First-principles data

With rev-vdW-DF2, we obtain for GeF2 (P42/mnm) a computed electronic band gap of 2.94 eV. With SevenNet-0 (machine-learned potential), we obtain for SnMoS4 (#74) (at 1 GPa) an average volume per atom of 21.9 Å^3/atom. Calculations on Pb2CGe (#160) with PBEsol yield an enthalpy of formation of 0.43 eV/atom. Calculations on Fe3Co3Pd2Ni4 (#8) (+3.6% uniaxial strain along [100], other dimensions held) with PBEsol yield a mean NN distance of 2.485 Å, a minimum first-shell distance around Ni of 2.466 Å and a maximum distance from Ni to its first-shell neighbors of 2.668 Å. Calculations on CrFeAs2 (#164) with MACE-MPA-0 (machine-learned potential) (remark: doubtful: it relaxed to a cell whose proportions differ from the given one's by over 8%) yield a bulk elastic modulus of 89 GPa. With optB88-vdW, we obtain for TiS2 (P-3m1) (+2.4% uniaxial strain along [1-100]) a computed electronic band gap of 0.00 eV. When unstrained TiS2 (1T, P-3m1) is measured, the band gap is 0.17 eV. Calculations on alpha-germanium(II) sulfide (-1% uniaxial strain along [001]) with GLLB-SC yield an electron effective mass of 0.28 mₑ. Calculations on VNCl (#65) (at 6 GPa) with PBE yield a maximum distance from N to its first-shell neighbors of 1.951 Å and a dilatation ΔV/V of -4.496 %.